First-principles data

the Σ17 (530)[001] symmetric tilt grain boundary in CsCl-type IrAl was studied in PBEsol + Landauer transport (remark: the same calculation in r2SCAN missed its lab check on pure metals' clean boundaries), where its resistance-area product equals 8.17 fΩ m², its mean reflection coefficient for electrons equals 72.8 % and its Landauer conductance per unit cross-sectional area equals 0.08910 ×10¹⁵ S/m². the Σ5 [001](310) symmetrical tilt boundary in face-centered cubic rhodium was studied in r²SCAN + Landauer transport (remark: this method missed its lab check; may not be converged), where its resistance-area product equals 0.526 fΩ m², its mean reflection coefficient for electrons equals 55.4 % and its Landauer conductance per unit cross-sectional area equals 1.053 ×10¹⁵ S/m². Within PBEsol with spin–orbit coupling + Landauer transport, the asymmetric 46.8° grain boundary (1 -12 8)/(14 -3 2) (Σ19) in fcc Ir (remark: the same calculation in r2SCAN missed its lab check) is found to have a resistance-area product of 0.542 fΩ m², a ⟨R⟩ for electrons impinging from the (1 -12 8) grain of 51.2 %, a ⟨R⟩ for electrons impinging from the (14 -3 2) grain of 51.4 % and a Landauer conductance per unit cross-sectional area of 0.9469 ×10¹⁵ S/m². the asymmetric 25.3° tilt grain boundary about [0001], (1 -1 0 0)/(7 -4 -3 0) in hcp Ru was studied in PBEsol + Landauer transport (remark: the same calculation in r2SCAN missed its lab check), where its resistance-area product equals 0.838 fΩ m², its ⟨R⟩ for electrons impinging from the (1 -1 0 0) grain equals 53.2 %, its ⟨R⟩ for electrons impinging from the (7 -4 -3 0) grain equals 55.8 % and its Landauer conductance per unit cross-sectional area equals 0.6505 ×10¹⁵ S/m². the Σ61 (954)[-111] symmetric tilt grain boundary in fcc Al was studied in LAK + Landauer transport (remark: the same calculation in r2SCAN missed its lab check), where its resistance-area product equals 0.357 fΩ m², its mean reflection coefficient for electrons equals 33.1 % and its Landauer conductance per unit cross-sectional area equals 0.9272 ×10¹⁵ S/m². the W/W via interface, bcc (110) on both sides, with 7 N atoms/nm² at the interface (stack given from the bottom upwards, close-packed rows aligned) was studied in r²SCAN + Landauer transport (remark: this method missed its lab check on sharp joins of pure metals; an idealized interface), where its resistance-area product equals 1.07 fΩ m², its mean reflection coefficient for electrons equals 46.2 % and its Landauer conductance per unit cross-sectional area equals 0.4307 ×10¹⁵ S/m². the Σ73 (981)[-111] symmetric tilt grain boundary in bcc Mo was studied in LAK + Landauer transport (remark: the same calculation in r2SCAN missed its lab check), where its resistance-area product equals 0.530 fΩ m², its mean reflection coefficient for electrons equals 37.2 % and its Landauer conductance per unit cross-sectional area equals 0.7028 ×10¹⁵ S/m². the CSL Σ=3 asymmetric tilt boundary in fcc Cu, with (77-5) of one grain facing (-1 -1 11) of the other and a common [1-10] tilt axis was studied in LAK + Landauer transport (remark: the same calculation in r2SCAN missed its lab check; may depend on the cell's size), where its resistance-area product equals 0.123 fΩ m², its ⟨R⟩ for electrons impinging from the (77-5) grain equals 12.3 %, its ⟨R⟩ for electrons impinging from the (-1 -1 11) grain equals 11.9 % and its Landauer conductance per unit cross-sectional area equals 0.9813 ×10¹⁵ S/m². the fcc Cu(111) / Mo-terminated A15 Mo3Si(001) junction (from bottom to top, interface supercell of 17:4 surface cells, strain no more than 1.9%, close-packed rows 7° off those of the crystal before) was studied in PBEsol + Landauer transport (remark: the same calculation in r2SCAN missed its lab check on sharp joins of pure metals; an idealized interface; a lower structure may exist), where its resistance-area product equals 1.90 fΩ m², its average probability that an electron coming from the lower Cu is reflected equals 69.9 %, its R̄ (incident from the upper Mo3Si) equals 57.6 % and its Landauer conductance per unit cross-sectional area equals 0.3352 ×10¹⁵ S/m².